Calculated properties

Task: estimate the r²SCAN result for Zr3Al5 (Cmcm).
Answer: E_f -0.56 eV/atom

Q: What does r2SCAN+rVV10 give for monoclinic Cs₃GaSe₃ (C2/m)?
A: The E_f is -1.30 eV/atom.

Task: estimate the r2SCAN+rVV10 result for cubic AsLa₄S₃ (Pm3̄m).
Answer: E_f -2.32 eV/atom

Q: What does r²SCAN give for hexagonal Fe₂HfSb (P6₃/mmc)?
A: The E_f is -0.12 eV/atom.

Q: What does r²SCAN give for Y2MgRh5Ge2 (P4/mbm)?
A: The E_f is -0.81 eV/atom.

Q: What does r2SCAN+rVV10 give for trigonal Cl₆IrLiRb (P312)?
A: The E_f is -1.36 eV/atom.

Q: What does r²SCAN give for alpha-titanium?
A: The E_f is 0.02 eV/atom.

Task: estimate the r2SCAN+rVV10 result for La4SiAs2 (I-42d).
Answer: E_f -1.30 eV/atom

Q: What does r²SCAN give for trigonal AgAl₂ (P3m1)?
A: The E_f is 0.01 eV/atom.

Q: What does r²SCAN give for trigonal MnSc₂Zn₆ (P3̄m1)?
A: The E_f is -0.26 eV/atom.

Q: What does r²SCAN give for monoclinic Au₃MgSr₃ (C2/m)?
A: The E_f is -0.72 eV/atom.

Task: estimate the r²SCAN result for triclinic CaCs₂O₁₂Pu₃ (P1̄).
Answer: E_f -2.58 eV/atom

Q: What does r²SCAN give for monoclinic Be₂CdF₈K (C2/m)?
A: The E_f is -2.87 eV/atom.

Task: estimate the r²SCAN result for Ba3SrIr2O9 (P-3m1).
Answer: E_f -2.14 eV/atom

Q: What does r²SCAN give for Hf5N4 (R-3m)?
A: The E_f is -1.68 eV/atom.

Q: What does r²SCAN give for tetragonal calcium titanate (CaTiO₃) (P4mm)?
A: The E_f is -3.39 eV/atom.
As measured, CaTiO3 (Pnma) has a formation enthalpy of -1660.6 kJ/mol, or -3.4422 eV/atom (298 K).